DFT results

At the LDA level, tetragonal Ru<sub>2</sub>PtGa<sub>4</sub> (I4/mmm, tetragonal) shows a mean density of states in a window of roughly ±0.4 eV centred on E<sub>F</sub> of 0.430 states/eV per atom.
At the HSE12s level, tetragonal Mg<sub>3</sub>Pt<sub>2</sub>Au (P4/mmm, tetragonal) shows a mean density of states in a window of roughly ±0.4 eV centred on E<sub>F</sub> of 0.212 states/eV per atom.